Ti₃AlN₂ MAX phase, substitutional bismuth impurity at the titanium site (BiTi) (6-fold site), 1 out of 24
functional: TM
density of electronic states g(E) within roughly 0.4 eV on either side of the Fermi level: 0.482 states/eV per atom

monoclinic Pt₅PdGe₂Si (Cm, no. 8), neutral vacancy on the platinum sublattice (VPt) (site 2 of 3), 27 atoms per supercell
functional: DFT-HSE06
density of electronic states g(E) within roughly 0.4 eV on either side of the Fermi level: 0.184 states/eV per atom

ScHfAu₄, thin film exposing the (010) face, ~9 Å thick ({100} of the parent tetragonal lattice), outermost Au replaced by Ag
functional: DFT-HSE06
density of electronic states g(E) within roughly 0.2 eV on either side of the Fermi level: 0.398 states/eV per atom

orthorhombic Pd₇SiAl₈ (Cmmm, no. 65), middle one of the dopant pairs
functional: r²SCAN+SOC
remark: doubtful: it includes the strain energy of another functional's geometry
binding energy Eb of the defect pair (negative for attraction): 0.546 eV

chalcopyrite-ordered InGaAs₂, (110) facet, 12.5 Å slab
functional: DFT-HSE06
ionization energy: 5.30 eV

4H-GaSe, substitutional silicon impurity at the gallium site (SiGa) (site 2 of 4), 1 out of 24
functional: HSE06+D3(BJ)
computed energy separation between the highest filled and lowest empty states: 0.000 eV

L11 PtCu, substitutional molybdenum impurity at the copper site (MoCu), 1 out of 16
functional: DFT-HSE06
density of electronic states g(E) within roughly 0.4 eV on either side of the Fermi level: 0.415 states/eV per atom

monoclinic MgCd₄Se₅ (Cm, no. 8)
functional: DFT-HSE06
computed Eg: 1.83 eV